Simulation summary

r²SCAN+rVV10//rev-vdW-DF2 predicts that the reaction Ru(CH3)Cp(CO)2(g) + 3 HCHO(g) → Ru(s) + 3 C2H2(g) + 5 CO(g) + 4 H2(g) (remark: this method missed its lab check, putting depositions too far uphill) has a ΔE<sub>el</sub> for the reaction of 10.45 eV, a ΔG<sub>rxn</sub> (200 °C, each gas at 1 bar) of 4.00 eV, a ΔG<sub>rxn</sub> (300 °C, each gas at 1 bar) of 2.88 eV and a ΔG<sub>rxn</sub> (400 °C, each gas at 1 bar) of 1.76 eV.
r²SCAN+rVV10//rev-vdW-DF2 predicts that the reaction MoCp(CO)2(NO)(g) + 2 O3(g) → Mo(s) + 3 CO2(g) + HCN(g) + 3 CO(g) + 2 H2(g) (remark: this method missed its lab check, putting depositions too far uphill) has a ΔE<sub>el</sub> for the reaction of -12.18 eV, a ΔG<sub>rxn</sub> (200 °C, each gas at 1 bar) of -16.66 eV, a ΔG<sub>rxn</sub> (300 °C, each gas at 1 bar) of -17.49 eV and a ΔG<sub>rxn</sub> (400 °C, each gas at 1 bar) of -18.32 eV.
rev-vdW-DF2 predicts that the reaction 1/2 [RhCl3]2(g) → Rh(s) + 3/2 Cl2(g) (remark: this method missed its lab check, putting depositions too far uphill) has a ΔE<sub>el</sub> for the reaction of 0.88 eV, a ΔG<sub>rxn</sub> (200 °C, each gas at 1 bar) of 0.34 eV, a ΔG<sub>rxn</sub> (300 °C, each gas at 1 bar) of 0.24 eV and a ΔG<sub>rxn</sub> (400 °C, each gas at 1 bar) of 0.14 eV.
r²SCAN+rVV10//rev-vdW-DF2 gives the reaction IrH(PF3)4(g) + 1/2 N2H4(g) → Ir(s) + 4 PF3(g) + NH3(g) (remark: this method missed its lab check, putting depositions too far uphill) a ΔE<sub>el</sub> for the reaction of 2.02 eV, a ΔG<sub>rxn</sub> (200 °C, each gas at 1 bar) of -0.85 eV, a ΔG<sub>rxn</sub> (300 °C, each gas at 1 bar) of -1.40 eV and a ΔG<sub>rxn</sub> (400 °C, each gas at 1 bar) of -1.94 eV.